Simulation summary

a-InGaZnO4 obtained at a quenching rate of 270 K ps⁻¹, mean spectrum of 32 random O atoms, without defects, with a broadening of 1 eV, energy calibration based on the measured peak position of ZnO | r2SCAN with half a core hole (remark: not checked against measurements; a learned potential made the glass) | oxygen K-shell absorption cross-section σ at the spectrum's only peak: 0.93 Mb